Computed values

According to PBEsol on r2SCAN geometries, the Mg interstitial defect in hydrogenated a-C with 36 at.% H (net charge +1, Fermi energy at midgap, cell average over ground-state sites) (remark: not checked against measurements; the glass is a bond-switching model; charge or spin leaves the guest in some cells) has a heat of solution relative to bulk Mg of 1.65 eV and an E_sol (ref. free Mg atom) of -0.07 eV.
At the RPBE on rescaled r2SCAN geometries level, the bound O–vacancy pair, with the vacancy on the Al site, in AlNTi2 in P63/mmc, hexagonal (vacancy creation plus O insertion beside 3 Ti, H2O dissociating to supply O and give off H2, removed Al at the pure element's chemical potential) (remark: not checked against measurements) shows a heat of solution without zero-point correction of 1.54 eV and a solution energy E_sol with r²SCAN ZPE of 1.33 eV.
At the PBEsol on r2SCAN geometries level, an antimony-on-zirconium substitution (Sb_{Zr}) in NZr in Fm-3m, cubic (remark: not checked against measurements) shows a Sb impurity formation energy, referenced to bulk Sb and bulk Zr of 6.92 eV.
According to r2SCAN on rescaled RPBE geometries, S trapped at a vacancy in Co in Fm-3m (ferromagnetic, S next to 12 Co, including the vacancy's formation, S taken from S2 gas) (remark: not checked against measurements; this functional tends to overestimate metals' moments) has a heat of solution without zero-point correction of 0.57 eV.
According to PBE0-D3(BJ) on r2SCAN+rVV10 geometries, one NO molecule in SiO2 (amorphous, low density) (at the minimum-energy site of one simulation cell, centre 3.17 Å from the closest atom of the guest-free glass, closest contact N···O = 2.97 Å) (remark: not checked against measurements; the glass is a bond-switching model; the search can miss sites where the gas takes an electron or reacts) has an E_sol (vs. free gas, < 0 if bound) of -0.26 eV.
According to PBEsol on r2SCAN geometries, copper at an interstitial site (Cu_{i}) in NiSi2 in Fm-3m, cubic (remark: not checked against measurements) has a heat of solution of Cu from bulk copper of 2.06 eV.
At the RPBE on r2SCAN geometries level, a chromium-on-silicon substitution (Cr_{Si}) in NiSi in Pnma, orthorhombic (remark: not checked against measurements) shows a Cr impurity formation energy, referenced to bulk Cr and bulk Si of 1.76 eV.
According to r²SCAN, manganese at an interstitial site (Mn_{i}) in NbSi2 in P6222, hexagonal (remark: not checked against measurements) has a heat of solution of Mn from bulk manganese of 2.18 eV.
According to PBEsol on r2SCAN geometries, a nickel-on-boron substitution (Ni_{B}) in B2Hf in P6/mmm, hexagonal (rich limits from the elemental reference phases or the onset of spontaneous vacancy formation, neglecting secondary compound phases) (remark: not checked against measurements; may not be converged with the cell's size) has a solution energy of Ni under Hf-rich conditions, relative to bulk Ni of 0.31 eV and a solution energy of Ni under B-rich conditions, relative to bulk Ni of 1.92 eV.
According to r²SCAN, the bound B–vacancy pair, with the vacancy on the Sc site, in AlSc in Pm-3m, cubic (B adjacent to 4 Al and 3 Sc, including the cost of creating the vacancy, alpha-rhombohedral boron as B source, elemental reservoir for the removed Sc) (remark: not checked against measurements; a site further from the vacancy may bind it more) has a heat of solution without zero-point correction of 2.66 eV.
At the PBEsol on r2SCAN geometries level, silicon at an interstitial site (Si_{i}) in N6Ta5 in P63/mcm, hexagonal (remark: not checked against measurements) shows a heat of solution of Si from bulk silicon of 2.40 eV.
According to optB86b-vdW on r2SCAN geometries, a gold-on-carbon substitution (Au_{C}) in CW in P-6m2, hexagonal (rich limits from the elemental reference phases or the onset of spontaneous vacancy formation, neglecting secondary compound phases) (remark: not checked against measurements) has a solution energy of Au under W-rich conditions, relative to bulk Au of 9.18 eV and a solution energy of Au under C-rich conditions, relative to bulk Au of 9.67 eV.
According to PBEsol on r2SCAN geometries, a chromium-on-molybdenum substitution (Cr_{Mo}) in Mo3Si in Pm-3n, cubic (remark: not checked against measurements) has a Cr impurity formation energy, referenced to bulk Cr and bulk Mo of 0.24 eV.
At the PBEsol on r2SCAN geometries level, an Rh atom dissolved interstitially in amorphous Ge2As3Se5 (net charge +2, Fermi energy at midgap, cell average over ground-state sites) (remark: not checked against measurements; a learned potential made the glass; the guest binds to a flaw of the glass in some cells; charge or spin leaves the guest in some cells; an electronic state is unsure; the glass settled further in some cells) shows a heat of solution relative to bulk Rh of 0.51 eV and an E_sol (ref. free Rh atom) of -6.16 eV.
According to PBEsol on r2SCAN geometries, Cd on Si's site in Pd2Si in P-62m (the lowest of the inequivalent sites, rich limits set by the pure elements or spontaneous vacancies, ignoring other compounds) (remark: not checked against measurements) has a solution energy of Cd under Pd-rich conditions, relative to bulk Cd of -0.86 eV and a solution energy of Cd under Si-rich conditions, relative to bulk Cd of 1.43 eV.
At the HSE06 on r2SCAN geometries level, the W interstitial defect in hydrogenated a-C with 36 at.% H (net charge +1, Fermi energy at midgap, cell average over ground-state sites) (remark: not checked against measurements; the glass is a bond-switching model; the glass settled further in some cells) shows an E_sol (ref. free W atom) of -3.36 eV.
At the RPBE on rescaled r2SCAN geometries level, the bound Ar–vacancy pair, with the vacancy on the Al site, in AlOs in Pm-3m, cubic (Ar (neighbours: 7 Al, 4 Os), one Os shifted to an Al site, energy incl. vacancy formation, Ar referenced to gaseous Ar, removed Al to the pure element) (remark: not checked against measurements) shows a heat of solution without zero-point correction of 9.28 eV and a solution energy E_sol with r²SCAN ZPE of 9.32 eV.
At the RPBE on r2SCAN geometries level, a copper-on-niobium substitution (Cu_{Nb}) in Al3Nb in I4/mmm, tetragonal (rich limits from the elemental reference phases or the onset of spontaneous vacancy formation, neglecting secondary compound phases) (remark: not checked against measurements) shows a solution energy of Cu under Nb-rich conditions, relative to bulk Cu of 2.15 eV and a solution energy of Cu under Al-rich conditions, relative to bulk Cu of 0.47 eV.
According to PBEsol on r2SCAN geometries, iridium at an interstitial site (Ir_{i}) in Ti in P63/mmc, hexagonal (remark: not checked against measurements) has a heat of solution of Ir from bulk iridium of 0.33 eV.
At the optB86b-vdW on r2SCAN geometries level, manganese at an interstitial site (Mn_{i}) in CHf in Fm-3m, cubic (remark: not checked against measurements) shows a heat of solution of Mn from bulk manganese of 6.51 eV.
At the rev-vdW-DF2 on r2SCAN+rVV10 geometries level, one He atom in TiSi2O6 (amorphous) (at the minimum-energy site of one simulation cell, centre 3.2 Å from the closest atom of the guest-free glass, closest contact He···O = 3.20 Å) (remark: not checked against measurements; a learned potential made the glass) shows an E_sol (vs. free gas, < 0 if bound) of -0.06 eV.
At the rev-vdW-DF2 on r2SCAN+rVV10 geometries level, one He atom in a-SiO_x with x = 1.5 (simulation cell: Si44O66) (at the minimum-energy site of one simulation cell, centre 3.1 Å from the closest atom of the guest-free glass, closest contact He···O = 3.11 Å) (remark: not checked against measurements; the glass is a bond-switching model) shows an E_sol (vs. free gas, < 0 if bound) of -0.06 eV.
At the PBEsol on r2SCAN geometries level, an Ga atom dissolved interstitially in amorphous Ga2O3 (net charge +1, Fermi energy at midgap, cell average over ground-state sites) (remark: not checked against measurements; a learned potential made the glass; charge or spin leaves the guest in some cells) shows a heat of solution relative to bulk Ga of -1.83 eV and an E_sol (ref. free Ga atom) of -4.89 eV.
At the r²SCAN level, indium at an interstitial site (In_{i}) in N2TaTi in I41/amd, tetragonal (ordered alloy) (remark: not checked against measurements; it pushes an atom of Ti off its site) shows a heat of solution of In from bulk indium of 12.15 eV.